Crystal, System, Functional, Remark, Result
aqueous-phase reaction in which HO2⁻ oxidizes the Ge-Ge bond of the germanium model cluster GeH2(GeH3)-GeH3, "one-step oxidation pathway at c_etchant = 1 M, model with 4 additional explicit H₂O", ωB97M-V/SMD//B3LYP-D4, this method missed its lab check, ΔEel(separated reactants → reactant complex) -28.0 kJ/mol; electronic energy of the exit-channel complex relative to the separated-reactant asymptote -373.2 kJ/mol
the aqueous oxidation of the Si-H bond of Si(OSiH3)2(SiH3)-H (a cluster model of silicon's native oxide) by H2O2 with F⁻, "3 further explicit waters, etchant at 1 mol/L, its parts already together, multistep oxidation", ωB97M-V/SMD//B3LYP-D4, this method missed its lab check, "ΔEel(separated reactants → reactant complex) -29.1 kJ/mol; ΔE_elec of TS1 (Si–O formation, H transfer) vs. separated reactants -5.1 kJ/mol; electronic energy of INT (adduct) relative to infinitely separated reactants -13.5 kJ/mol; electronic energy of the second transition state relative to the separated reactants, H-O forms, Si-H breaks, O-O breaks and H transfer 37.0 kJ/mol; electronic energy of the exit-channel complex relative to the separated-reactant asymptote -498.9 kJ/mol"
Si(OH)3-OSi(CH3)3 cluster (model of a silylated oxide or low-k film) undergoing Si-O bond scission by water in aqueous solution, "pure water, 3 explicit water molecules added, via the associative pathway", ωB97M-V/SMD//B3LYP-D4, this method missed its lab check, "ΔEel(separated reactants → reactant complex) -44.7 kJ/mol; electronic energy change from the isolated reactants to the first TS (silicon–oxygen bond formation and 2 hydrogen transfers) 33.3 kJ/mol; ΔEel (separated reactants → INT1 adduct) 28.4 kJ/mol; Eel(TS2, H transfer) − Eel(separated reactants) 31.7 kJ/mol; ΔEel(separated reactants → adduct IM2) 13.3 kJ/mol; E_elec(TS3, Si–O cleavage) − ΣE_elec(isolated reactants) 14.9 kJ/mol"
aqueous cleavage of the Si-O bond of Si-OH at a bridgehead of the cage Si(OSiH2O)3SiH (a cluster model of SiO2) by acid hydrolysis with H3O⁺, "3 extra explicit H2O, [etchant] = 1 M, associative pathway", ωB97M-V/SMD//B3LYP-D4, "this method missed its lab check; probably too high, as the hydronium must stay beside the bond", "ΔEel(separated reactants → reactant complex) -37.0 kJ/mol; ΔE_elec of TS1 (Si–O formation, H transfer) vs. separated reactants 11.5 kJ/mol; electronic energy of INT (adduct) relative to infinitely separated reactants 9.6 kJ/mol; electronic energy ΔEel of the second TS (H transfer with rupture of the Si–O bond) referenced to the infinitely separated reactants 11.8 kJ/mol; electronic energy of the exit-channel complex relative to the separated-reactant asymptote -34.3 kJ/mol"
"attack by H2O2, with retention of its O–O bond, that ruptures the Nb–O bond of a NbO(OH)2-ONbO(OH)2 cluster representing Nb2O5 in aqueous medium", "3 additional explicit H₂O, etchant at 1 mol L⁻¹, path starting with binding of the new group at the metal center", ωB97M-V/SMD//B3LYP-D4, "this method missed its lab check; includes the metal's uptake of water; the metal may hold too few waters; forms with a further bridge, which can be much lower, were left out", "ΔEel(separated reactants → reactant complex) -111.9 kJ/mol; ΔE_elec (separated reactants → Int2, bond intact, new metal-bound group other than H2O) -103.3 kJ/mol; relative electronic energy of TS3 (H transfer, separated reactants set to zero) -88.0 kJ/mol"
aqueous cleavage of the Si-O bond of Si(C(CH3)3)(CH3)2-OSiH3 (a cluster model of a silylated oxide or low-k film) by F⁻, "3 extra explicit H2O, [etchant] = 1 M, associative pathway", ωB97M-V/SMD//B3LYP-D4, this method missed its lab check, "ΔEel(separated reactants → reactant complex) -30.3 kJ/mol; electronic energy of the first saddle point (Si–F bond formation) measured from the separated reactants 34.2 kJ/mol; electronic energy of INT (adduct) relative to infinitely separated reactants 18.6 kJ/mol; ΔE(TS2, Si–O cleavage) relative to separated reactants 27.2 kJ/mol; electronic energy of the exit-channel complex relative to the separated-reactant asymptote -4.2 kJ/mol"
"the aqueous oxidation of the Si-Ge bond of Si(OH)-Ge at a corner of a ten-atom cage cut from silicon and capped with H, as on a (111) face, with Si elsewhere (a cluster model of SiGe) by peracetic acid", "3 further explicit waters, etchant at 1 mol/L, multistep oxidation", ωB97M-V/SMD//B3LYP-D4, this method missed its lab check, "ΔEel(separated reactants → reactant complex) -46.0 kJ/mol; ΔE_elec of TS1 (Si–O formation, H transfer) vs. separated reactants 6.6 kJ/mol; electronic energy of INT (adduct) relative to infinitely separated reactants -1.7 kJ/mol; ΔE(TS2) relative to separated reactants, Ge-O formation with Si-Ge and O-O cleavage 23.3 kJ/mol; electronic energy of the exit-channel complex relative to the separated-reactant asymptote -488.5 kJ/mol"
the aqueous cleavage of the Si-O bond of Si(OH)2F-OSiH3 (a cluster model of SiO2) by HF, "2 further explicit waters, etchant at 1 mol/L, associative path", ωB97M-V/SMD//B3LYP-D4, this method missed its lab check, "ΔEel(separated reactants → reactant complex) -38.8 kJ/mol; electronic energy change from the isolated reactants to the first TS (silicon–fluorine bond formation and 2 hydrogen transfers) -18.0 kJ/mol; ΔEel (separated reactants → INT1 adduct) -42.1 kJ/mol; Eel(TS2, H transfer) − Eel(separated reactants) -28.6 kJ/mol; ΔEel(separated reactants → adduct IM2) -33.7 kJ/mol; E_elec(TS3, Si–O cleavage) − ΣE_elec(isolated reactants) -28.4 kJ/mol"